Calculated properties

V2Ta3 in R-3m | HSE06 hybrid DFT | computed band gap: 0.00 eV
Eu2O2Se in P-3m1, -3% uniaxial strain along [11-20], other dimensions held | HSE06 hybrid DFT (remark: doubtful) | computed band gap: 0.89 eV
GaPSiSe in P3m1 | MGGAC | computed band gap: 1.39 eV
NbCoNiSi2 in I-4m2 | r2SCAN+rVV10 | computed band gap: 0.00 eV
ZrZnAl2 in P4/mmm | HISS | computed band gap: 0.00 eV
CaFe2Si2 in I4/mmm, +2% uniaxial strain along [100] | HSE12 | computed band gap: 0.00 eV
BaScSi in P4/nmm | revTPSS | computed band gap: 0.00 eV
InGaSb2 in P-4m2, 3 + 3 superlattice | PBE0 (remark: doubtful: differences from other cells or methods may come from unequal k-meshes, smearings or other settings) | computed band gap: 0.95 eV; vs observed: Ga0.5In0.5Sb (alloy, F-43m): band gap 0.43 eV
MnCo in Pmma, at 8 GPa | HSE12 | computed band gap: 0.00 eV
LiHgBr3 in C2/m | PBEsol+D3(BJ) | computed band gap: 1.81 eV
CaLaCuGa in F-43m | HSE06 hybrid DFT | computed band gap: 0.00 eV
SrPt2Zn3 in P6/mmm, +3.38% shear strain between [11-20] and [1-100] | TM | computed band gap: 0.00 eV
Rb2ZrCl6 in R-3 | GGA-PBEsol | computed band gap: 3.54 eV
LuIrSi3 in I4mm | PBEsol+U | computed band gap: 0.00 eV
MgCd2HgTe4 in Pm, at 4 GPa | HSE06 hybrid DFT | computed band gap: 1.53 eV
Cu5Ga in Cmmm, +2% biaxial strain in the (001) plane | HSEsol | computed band gap: 0.00 eV